Computed values

When SnTeO4 [Cmmm] is calculated with GGA-PBEsol, the bulk modulus B is 172 GPa.
We ran SevenNet-l3i5 (machine-learned potential) on SrMgGe [F-43m, #216] (using the CaMgGe cell parameters) and found that its bulk modulus B is 69 GPa.